Computed values

When MgPbSn4Se6 (#10) is calculated with SevenNet-l3i5 (machine-learned potential) (remark: without LO-TO splitting), the highest Γ-point phonon frequency is 187 cm⁻¹.

We ran DFT-HSE06 on Y2Ni2Te (#187) (-1% (0001) biaxial strain) and found that its near-Fermi-level density of states (DOS, window half-width ≈ 0.2 eV) is 0.752 states/eV per atom, its strain energy per atom is 2.001 meV per atom and its average in-plane stress (σxx + σyy)/2 (tensile > 0) is -0.850 GPa.